Calculated properties

Q: What does GGA-PBEsol give for spinel MgO4V2 (remark: not the ground state)?
A: The ρ_calc is 4.348 g/cm³, the ⟨dNN⟩ is 1.965 angstrom, the unit-cell edge length a is 8.345 angstrom and the average of the 6 shortest interatomic distances from the V site is 2.008 angstrom.
Experimentally, it has a density of 4.246 g/cm³ (spinel, X-ray density) and a = 8.4 Å (spinel).

Q: What does r²SCAN give for CGeW2 (R-3m, rhombohedral)?
A: The ρ_calc is 13.95 g/cm³, the ⟨dNN⟩ is 2.276 angstrom, the unit-cell edge length a is 3.109 angstrom, the lattice parameter c is 19.30 angstrom and the average of the 12 shortest interatomic distances from the Ge site is 2.936 angstrom.

Q: What does PBE+D3(BJ) give for BiSbSe3 (C2/m, monoclinic)?
A: The ρ_calc is 7.078 g/cm³, the ⟨dNN⟩ is 2.710 angstrom, the unit-cell edge length a is 14.57 angstrom, the b lattice parameter is 3.993 angstrom, the lattice parameter c is 9.176 angstrom and the β angle of the conventional unit cell is 93.75 degrees.

Task: estimate the GGA-PBEsol result for Ag4Bi2Na (R-3m, rhombohedral).
Answer: ρ_calc 9.121 g/cm³, ⟨dNN⟩ 2.907 angstrom, unit-cell edge length a 4.718 angstrom, lattice parameter c 24.72 angstrom and average of the 10 shortest interatomic distances from the Bi site 3.094 angstrom